With G0W0 from r2SCAN (with r2SCAN's spin-orbit coupling added), we obtain for rutile SnO2 (P42/mnm) a computed least direct gap by G0W0 with spin-orbit coupling of 3.31 eV and a computed excess of the least direct gap over the band gap by G0W0 with spin-orbit coupling of 0.00 eV.
With r2SCAN, we obtain for monoclinic AgBO2 (Cc) an energy of formation of -1.62 eV per atom.
Calculations on tetragonal As16Be8Si4Sn3Ta (I-4) with r2SCAN yield a density of 4.86 g/cm³, an energy above competing phases of 83 meV/atom and a cohesive energy of 3.72 eV/atom.
With the study of a defect in HSE06 (with r2SCAN's lattice and size correction), we obtain for F(O) in monoclinic CaGeO5Ti (C2/c) a defect's donor level by HSE06, below the conduction-band bottom of 0.31 eV and a defect's deepest level by HSE06, from the nearer band edge of 0.31 eV.
With r2SCAN+rVV10, we obtain for monoclinic Br3CdRb (C2/c) a density of 4.51 g/cm³, an energy above competing phases of 45 meV/atom and a cohesive energy of 2.74 eV/atom. As measured, Br3CdRb (NH4CdCl3 type, Pnma) has a density of 4.68 g/cm³.
Calculations on C49 Ge2Hf with r2SCAN yield a density of 10.07 g/cm³, an energy above competing phases of -20 meV/atom, a cohesive energy of 5.19 eV/atom and a states at Fermi level of 0.26 per eV per atom.
Calculations on Hf2La2O7 pyrochlore with DD-r2SCANH with spin-orbit coupling yield a computed band gap of 6.83 eV. Experiment gives Hf2La2O7 (Fd-3m) a band gap of 5.6 eV (film, photoconductivity).
Calculations on the (100) surface plane of monoclinic AlCl6I3 (C2/c) with r2SCAN+rVV10 yield an ionization potential of 6.86 eV.
With r2SCAN+rVV10, we obtain for PrAuTe2 (Pbcm) a volume of 28.7 Å³ per atom.
Calculations on β-B4LaO12Sc3 (R32) with HSE06 yield a net moment of 0.00 μB per atom.
Calculations on the (111) surface plane of cubic CuPd6Sb (Fm-3m) with r2SCAN yield a surface energy of 1.26 J/m².
Calculations on tetragonal AgRh2Zn3 (P4/mmm) with r2SCAN+rVV10 yield a mean surface energy of the equilibrium shape of 1.827 J/m², a share of the equilibrium shape on its main form of face of 23 %, a flatness of the equilibrium shape of 1.28, an elongation of the equilibrium shape of 1, a sphericity of the equilibrium shape of 0.94 and a formation energy of a 5 nm particle of -0.152 eV per atom.
Calculations on monoclinic CaFe2I8 (C2/m) with r2SCAN yield a net moment of 0.00 μB per atom.
With r2SCAN+rVV10, we obtain for the (100) surface plane of A15 IrTi3 (Pm-3n) a work function of 3.93 eV.
Calculations on a neutral O vacancy in IrMoO6 (P21/c) with r2SCAN yield a change of the net moment by a vacancy of 2.23 μB.
Calculations on orthorhombic Li2MnNaO4 (Pmn21) with r2SCAN+U yield a computed least direct gap of 2.22 eV.
Calculations on orthorhombic CaCeGe2 (Cmcm) with r2SCAN+rVV10 (remark: the magnetic order is undecided) yield a net moment of 0.37 μB per atom.
With r2SCAN, we obtain for tetragonal Mg8PrZn4 (I4/mmm) an energy of formation of -0.17 eV per atom.
With r2SCAN+rVV10, we obtain for tetragonal Ga2GeTe (I-42d) an elongation of the equilibrium shape of 1.04, a flatness of the equilibrium shape of 1, a share of the equilibrium shape on its main form of face of 38 %, a mean surface energy of the equilibrium shape of 0.76 J/m², a formation energy of a 5 nm particle of -0.069 eV per atom and a sphericity of the equilibrium shape of 0.96.
With r2SCAN, we obtain for H(i) in σ-Nb2Pt a binding energy of one added H atom of 0.24 eV, a volume that one added H atom takes up of 2.4 Å³ and a change of the cell's net moment with one H atom added of 0.00 μB.
Calculations on Ba2P2S6 (P21/c) with HSE06 yield a net moment of 0.00 μB per atom.
With r2SCAN, we obtain for V(Cu)[0] in monoclinic CdCu2In2Se5 (Cm) (Cu-rich chemical potentials) a defect formation energy of 0.34 eV.
Calculations on orthorhombic Lu2O4Pd (Cmce) with HSE06 yield a computed least direct gap of 2.11 eV and a computed band gap with spin-orbit coupling of 2.03 eV.
Calculations on triclinic Ba7GeO16 (P1) (nonmagnetic calculation) with PBE0 yield a density of 5.32 g/cm³.